formula; symmetry; case; theory; remark; E_trap [eV]
GaCuOS; P2_1/c; electron self-trapping; r2SCAN meta-GGA; no self-trapped carrier was found; 0.00